{"formula": "orthorhombic Ba6Sr2Ir", "sg": "#71", "xc": "DFT-r2SCAN", "relative change in magnetic moment per unit volumetric strain, (dM/M)/(dV/V)": 0.50, "bulk modulus B [GPa]": 9.8}